Calculated properties

crystal & system & functional & remark & result \\
\hline
a-InGaO (In:Ga = 2:1) & O atom (bonded to 2 In and 1 Ga; 3.42 Å from the defect) at an O vacancy (charge +2; the missing O was bonded to 3 In and 1 Ga; nearest metals Ga at 2.1 Å, In at 2.2 Å, In at 2.6 Å, In at 2.6 Å and Ga at 3.3 Å) & r²SCAN & such values missed their lab check; a learned potential made the glass & quadrupole coupling C_Q of ¹⁷O 3.08 MHz; field-gradient asymmetry η 0.65 \\
loss of one H atom from adsorbed CH$_{3}$CH$_{2}$CH$_{2}$CH$_{2}$ to the Ru(10$\bar{1}$5) surface, leaving CH$_{3}$CH$_{2}$CHCH$_{2}$* and H* & - & rev-vdW-DF2 & - & C-H distance in the transition state (breaking bond) 1.46 Å; magnitude of the transition state's imaginary frequency (rigid slab) 686 cm-1; net Bader charge on the adsorbate in the transition state -0.23 e; zero-point correction to the forward barrier -0.10 eV \\